formula & system & functional & remark & oxygen partial atomic charge (IAO scheme, ground state) [e] \\
\hline
SiO2 on Si(001) under 1.5% biaxial compression & O atom (bonded to 2 Si at 1.63 to 1.64 Å with an angle of 141°; 0.4 Å into the Si from the interface) in a stack & HSE06 hybrid DFT & one small model of the interface & -0.88 \\
amorphous HfO$_2$ on an amorphous In$_2$O$_3$ substrate & O atom (bonded to 3 Hf at 2.06 to 2.21 Å; 1.4 Å into the amorphous HfO2 from the interface) in a stack & HSE06 hybrid DFT & one small model of the interface & -0.78 \\
amorphous Al2O3 on amorphous SiO2 & O atom (bonded to 1 H at 0.98 Å and 2 Al at 1.80 to 1.81 Å; bonded to the added H; 0.5 Å into the amorphous SiO2 from the interface) at interstitial H (charge +1; 1.5 Å into the amorphous SiO2 from the interface) in a stack & HSE06 hybrid DFT & one small model of the interface; includes a wider rearrangement of the stack & -0.79 \\
orthorhombic Hf0.5Zr0.5O2(100) on amorphous SiO2 & O atom (bonded to 2 Si at 1.65 Å with an angle of 113°; 1.6 Å into the amorphous SiO2 from the interface) in a stack & HSE06 hybrid DFT & one small model of the interface; the alloy is an ordered stand-in & -0.90 \\
HfO$_2$ on GaAs(001) (Ga-term.) & O atom (bonded to 3 Hf at 1.99 to 2.25 Å; 1.5 Å into the amorphous HfO2 from the interface) in a stack & HSE06 hybrid DFT & one small model of the interface & -0.77 \\
HfO$_2$/SiO$_2$/Si(001) structure with nitridation of the SiO$_2$ layer & O atom (bonded to 2 Si at 1.69 to 1.75 Å and 1 Hf at 2.31 Å; 0.2 Å into the amorphous SiO2 from the SiO2/HfO2 interface nearest the channel's lower face) in a stack & HSE06 hybrid DFT & one small model of the interface & -0.89 \\
monoclinic HfO$_2$(001) slab supported on non-crystalline SiO$_2$ & O atom (bonded to 1 Si at 1.67 Å and 1 Hf at 1.92 Å with an angle of 137°; bonded to the added Hf; 2.4 Å into the amorphous SiO2 from the interface) at interstitial Hf (charge -2; 1.1 Å into the amorphous SiO2 from the interface) in a stack & HSE06 hybrid DFT & one small model of the interface; includes a wider rearrangement of the stack; atoms move off their sites & -0.79 \\
HfO2/SiO2 on Si0.75Ge0.25(001) strained to Si & O atom (bonded to 3 Hf at 1.97 to 2.27 Å; 3.6 Å into the amorphous HfO2 from the SiO2/HfO2 interface nearest the channel's lower face) in a stack & HSE06 hybrid DFT & one small model of the interface; the alloy is an ordered stand-in & -0.74 \\
amorphous Al$_2$O$_3$ on an amorphous InGaZnO$_4$ substrate & O atom (bonded to 1 Ga at 1.86 Å, 2 Zn at 1.95 to 2.30 Å and 1 In at 2.22 Å; 6.7 Å into the amorphous InGaZnO4 from the interface) in a stack & HSE06 hybrid DFT & one small model of the interface & -0.97 \\
nitrided SiO$_2$/4H-SiC (polar faces) & added O atom (bonded to 1 C at 1.41 Å and 2 Si at 1.79 Å; 0.8 Å into the 4H-SiC from the interface at the C face (000-1) of 4H-SiC) at interstitial O (charge +1; spin moment 1 μB; 0.8 Å into the 4H-SiC from the interface at the C face (000-1) of 4H-SiC) in a stack & HSE06 hybrid DFT & one small model of the interface; a lower structure may be missing & -0.56 \\
amorphous HfO$_2$ on an amorphous InGaZn$_4$O$_7$ substrate & O atom (bonded to 4 Hf at 2.01 to 2.80 Å; 2.6 Å into the amorphous HfO2 from the interface) in a stack & HSE06 hybrid DFT & one small model of the interface & -0.80 \\
Hf$_{0.5}$Zr$_{0.5}$O$_2$/SiO$_2$ gate stack on Si(001) & O atom (bonded to 1 Hf at 2.02 Å and 2 Zr at 2.16 to 2.23 Å; 1.9 Å into the amorphous Hf0.5Zr0.5O2 from the SiO2/Hf0.5Zr0.5O2 interface nearest the channel's lower face) in a stack & HSE06 hybrid DFT & one small model of the interface & -0.82 \\
SiO2 on Si0.75Ge0.25(110) strained to Si & O atom (bonded to 2 Si at 1.63 to 1.67 Å with an angle of 127°; 3.2 Å from the defect's centre; 0.9 Å into the amorphous SiO2 from the interface) at a Si dangling bond (backed by two Si and one Ge) (charge 0; spin moment 1 μB; 0.9 Å into the Si0.75Ge0.25 from the interface) in a stack & HSE06 hybrid DFT & one small model of the interface & -0.90 \\
amorphous SiO2 on amorphous InGaZnO4 & O atom (bonded to 1 H at 0.97 Å, 1 Si at 1.65 Å and 1 In at 2.30 Å; bonded to the added H; 1.0 Å into the amorphous SiO2 from the interface) at interstitial H (charge +1; 1.8 Å into the amorphous SiO2 from the interface) in a stack & HSE06 hybrid DFT & one small model of the interface; includes a wider rearrangement of the stack & -0.78 \\
amorphous HfO$_2$ on an amorphous InGa$_3$Zn$_2$O$_8$ substrate & O atom (bonded to 2 Hf at 1.96 to 2.14 Å, 1 Ga at 2.30 Å and 1 In at 2.44 Å; 0.3 Å into the amorphous InGa3Zn2O8 from the interface) in a stack & HSE06 hybrid DFT & one small model of the interface & -0.76 \\
SiO2 on the polar faces of Al0.25Ga0.75N & O atom (bonded to 1 Si at 1.67 Å, 1 Al at 1.95 Å and 1 Ga at 2.20 Å; 0.8 Å into the amorphous SiO2 from the interface at the metal face (0001) of Al0.25Ga0.75N) in a stack & HSE06 hybrid DFT & one small model of the interface & -0.86 \\
Al$_2$O$_3$-covered, cation-terminated In$_{0.5}$Ga$_{0.5}$As(001) & O atom (bonded to 4 Al at 1.86 to 2.05 Å; 5.2 Å from the defect's centre; 5.2 Å into the amorphous Al2O3 from the interface) at an O vacancy (charge +2; 5.8 Å into the amorphous Al2O3 from the interface) in a stack & HSE06 hybrid DFT & one small model of the interface; the alloy is an ordered stand-in; atoms move off their sites & -0.85 \\
a-HfO$_2$ on monolayer WSe$_2$ & O atom (bonded to 2 Hf at 1.93 to 1.96 Å with an angle of 111°; 1.8 Å into the amorphous HfO2 from the interface) in a stack & HSE06 on HSE06+D3(BJ) geometries & one small model of the interface & -0.72 \\
amorphous HfO$_2$ on an amorphous Al$_2$O$_3$ substrate & O atom (bonded to 2 Hf at 1.91 to 1.98 Å with an angle of 155°; 3.1 Å into the amorphous HfO2 from the interface) in a stack & HSE06 hybrid DFT & one small model of the interface & -0.71 \\
amorphous Al$_2$O$_3$ layer on beta-Ga$_2$O$_3$($\bar{2}$01) & O atom (bonded to 3 Al at 1.78 to 1.84 Å; 4.6 Å from the defect's centre; 3.6 Å into the amorphous Al2O3 from the interface) at an O vacancy (charge +2; 5.4 Å into the amorphous Al2O3 from the interface) in a stack & HSE06 hybrid DFT & one small model of the interface; the glass has partly ordered; includes a wider rearrangement of the stack; atoms move off their sites & -0.90 \\
Si$_3$N$_4$/Si(001) stack & added O atom (bonded to 2 Si at 1.61 to 1.64 Å with an angle of 127°; 0.6 Å into the amorphous Si3N4 from the interface) at an N dangling bond (backed by two Si) with O in place of the N (charge 0; 0.6 Å into the amorphous Si3N4 from the interface) in a stack & HSE06 hybrid DFT & one small model of the interface & -0.89 \\
HfO$_2$/Ge(001) stack & O atom (bonded to 1 Ge at 1.74 Å and 2 Hf at 2.18 to 2.20 Å; 1.1 Å into the amorphous HfO2 from the interface) in a stack & HSE06 hybrid DFT & one small model of the interface & -0.80 \\
amorphous HfO$_2$ on an amorphous In$_3$GaZn$_2$O$_8$ substrate & O atom (bonded to 1 Ga at 1.84 Å and 2 In at 2.12 to 2.21 Å; 5.7 Å into the amorphous In3GaZn2O8 from the interface) in a stack & HSE06 hybrid DFT & one small model of the interface & -0.81 \\
amorphous SiO$_2$ layer on beta-Ga$_2$O$_3$(010) & O atom (bonded to 2 Si at 1.61 to 1.62 Å with an angle of 140°; 6.2 Å into the amorphous SiO2 from the interface) in a stack & HSE06 hybrid DFT & one small model of the interface & -0.92 \\
Si4O5N2 on Si(001) & O atom (bonded to 2 Si at 1.68 Å with an angle of 145°; 3.7 Å from the defect's centre; 2.7 Å into the amorphous Si4O5N2 from the interface) at interstitial H (charge +1; 4.9 Å into the amorphous Si4O5N2 from the interface) in a stack & HSE06 hybrid DFT & one small model of the interface & -0.90 \\
SiO$_2$/Ge(001) stack & O atom (bonded to 1 Si at 1.60 Å and 1 Ge at 1.76 Å with an angle of 149°; 0.4 Å into the amorphous SiO2 from the interface) in a stack & HSE06 hybrid DFT & one small model of the interface & -0.87 \\
HfO$_2$ on InP(001) (In-term.) & O atom (bonded to 3 Hf at 2.11 to 2.38 Å and 1 In at 2.14 Å; 1.5 Å into the amorphous HfO2 from the interface) in a stack & HSE06 hybrid DFT & one small model of the interface & -0.79 \\
Al$_2$O$_3$/Al$_{0.25}$Ga$_{0.75}$N(0001) & O atom (bonded to 2 Al at 1.69 to 1.74 Å with an angle of 130°; 3.0 Å from the defect's centre; 1.2 Å into the amorphous Al2O3 from the interface at the N face (000-1) of Al0.25Ga0.75N) at an O vacancy (charge +2; 3.9 Å into the amorphous Al2O3 from the interface at the N face (000-1) of Al0.25Ga0.75N) in a stack & HSE06 hybrid DFT & one small model of the interface; the glass has partly ordered; includes a wider rearrangement of the stack; atoms move off their sites & -0.94 \\